Task: estimate the DFT (r2SCAN) result for Si substituting for Nb in Nb3Se4 (P63/m) (1 in 12).
Answer: lattice parameter a 9.989 angstrom, c 3.486 angstrom, average of the 8 shortest interatomic distances from the doping site 2.823 angstrom and ΔV/V (per-atom volumes) -0.573 %